DFT results

| compound | theory | interfacial spacing d [angstrom] |
|---|---|---|
| RuAl(110) deposited on corundum-type Al$_{2}$O$_{3}$(01$\bar{1}$2) | r2SCAN+rVV10 | 2.04 |
| Sb(0001) on NaCl(110) (rock salt structure) | r2SCAN+rVV10 | 2.98 |
| Ag(001) deposited on corundum-type Ga$_{2}$O$_{3}$(01$\bar{1}$2) | r2SCAN+rVV10 | 2.15 |
| Ni(111) deposited on MoO$_{2}$($\bar{1}$01) | r2SCAN+rVV10 | 1.38 |
| Ta(110) on YOF(0001) (rhombohedral oxyfluoride structure) | r2SCAN+rVV10 | 2.32 |
| La(111) deposited on La$_{2}$O$_{3}$(0001) | r2SCAN+rVV10 | 2.25 |
| Al(001) deposited on TiN(110) | r2SCAN+rVV10 | 2.07 |
| Zr(0001) deposited on CaF$_{2}$(110) | r2SCAN+rVV10 | 2.44 |